| crystal | symmetry | case | functional | remark | result |
|---|---|---|---|---|---|
| SiN adsorbed on Ni/Si-terminated NiSi(111) | - | - | rev-vdW-DF2 | - | nearest-neighbour N_ads–Si_surf distance 1.79 angstrom; nearest-neighbour N_ads–Ni_surf distance 2.13 angstrom; shortest bond from adsorbate Si to surface Si 2.36 angstrom; nearest-neighbour Si_ads–Ni_surf distance 2.58 angstrom; d(N–Si) in the adsorbate 1.81 angstrom |
| InGaZnO4 (IGZO) | P2/m, #10 | Hg dopant on a Ga site (HgGa), Ga and Zn ordered in rows, charge 0, spin 1/2, about Cs symmetry, nucleus: Hg with 5 O at 2.09 to 2.21 Å, part of the defect, 2.18 Å from the atom with the most spin | HSE06 | - | integrated spin magnetization in the atom's Voronoi volume 0.191 electrons; s-projected spin magnetization within the atom's PAW sphere -0.028 electrons; p-projected spin magnetization within the atom's PAW sphere -0.024 electrons; d-orbital spin population in the atom's PAW sphere 0.228 electrons |
| hydroxylated monoclinic HfO2(-111), with 2.3 terminal OH and 2.3 bridging OH per nm² | - | F atom (in CHF; bonded to C) of reacted CF2 (split into CHF (with H from the slab, on O) and F (on Hf)), coverage 0.76 per nm² | r2SCAN on r2SCAN+rVV10 geometries | other products may be lower | Q_Bader of F (ground state) -0.65 e |
| dissociation of adsorbed CH2CNHCH2 into adsorbed CH2CNHCH and H on Rh(111) | - | - | harmonic transition-state theory on RPBE//rev-vdW-DF2 | - | base-10 logarithm of the forward reaction rate constant in s⁻¹ at 200 °C 8.1; base-10 logarithm of the forward reaction rate constant in s⁻¹ at 300 °C 9.0; base-10 logarithm of the forward reaction rate constant in s⁻¹ at 400 °C 9.7; log10 of the reverse rate constant in s⁻¹ at 300 °C, per site at unit coverages 7.4 |
| gas-phase dissociative electron attachment e⁻ + BCpCl2 → BCl2⁻ + Cp | - | - | ωB97M-V//ωB97X-D3(BJ) | not checked against measurements | thermodynamic energy threshold E_thr at 0 K 2.26 eV |
| the reaction SiH2Br* → SiHBr* + H* on Si-terminated tetragonal WSi2(112) | - | - | harmonic transition-state theory on optB88-vdW//rev-vdW-DF2 | the same calculation in rev-vdW-DF2 missed its lab check on barriers; the surface itself rearranges | base-10 logarithm of the forward reaction rate constant in s⁻¹ at 200 °C 6.6; base-10 logarithm of the forward reaction rate constant in s⁻¹ at 300 °C 7.5; base-10 logarithm of the forward reaction rate constant in s⁻¹ at 400 °C 8.2; log10 of the reverse rate constant in s⁻¹ at 300 °C, per site at unit coverages 4.9 |
| SiBrI3 on Si-terminated C54-TiSi2(111) | - | - | rev-vdW-DF2 | this method missed its lab check on binding energies | adsorption free energy in the harmonic approximation at 200 °C and 10 Pa 0.61 eV; adsorption free energy in the harmonic approximation at 300 °C and 10 Pa 0.88 eV; adsorption free energy in the harmonic approximation at 400 °C and 10 Pa 1.14 eV |
| the second transition state in the aqueous oxidation of the Ge-Ge bond of GeF3-GeH3 (a cluster model of germanium) by peracetic acid | - | 3 further explicit waters, etchant at 1 mol/L, multistep oxidation; at this point: H transfer | B3LYP-D4/C-PCM | - | length of the Ge–Ge bond to the leaving group 6.885 angstrom; abs(ν_imag) 230 1/cm |